Computed values

[r2SCAN meta-GGA] As1 Ga2 Ta5 in Fmmm: elastic constant C11 = 335 GPa, elastic constant C12 = 120 GPa, elastic constant C13 = 102 GPa, elastic constant C22 = 390 GPa, elastic constant C23 = 144 GPa, elastic constant C33 = 364 GPa
[r2SCAN meta-GGA] strontium pyrosulfate in P-1: bulk modulus = 13 GPa
[r2SCAN meta-GGA] Hf2 Zn3 in Cmcm: interband imaginary permittivity ε″ at 3 eV = 10, interband imaginary permittivity ε″ at 5 eV = 11
[r2SCAN meta-GGA] Ag1 Ca1 Fe1 P1 in P4/nmm: number of 3d electrons per iron atom in filled states = 6.9, occupied Fe 3d band center relative to the Fermi level = -2.90 eV, number of 4d electrons per silver atom in filled states = 9.9, occupied Ag 4d band center relative to the Fermi level = -5.03 eV, number of 3p electrons per phosphorus atom in filled states = 4.3, occupied P 3p band center relative to the Fermi level = -4.19 eV